Calculated properties

Within DD-PBE0, interstitial H in amorphous In-Ga-Sn oxide (In:Ga:Sn = 4:1:1) (mean over sites) (remark: a learned potential made the glass; leaves out levels buried in the valence band, so may be too shallow) is found to have an ε_occ(H) − E_CBM, q = -1 of -2.33 eV.

Within DD-PBE0, amorphous indium scandium oxide (In:Sc = 5:1 in atomic ratio) with interstitial hydrogen (mean across sites) (remark: a learned potential made the glass; leaves out levels buried in the valence band, so may be too shallow) is found to have an ε_occ(H) − E_CBM, q = -1 of -2.68 eV.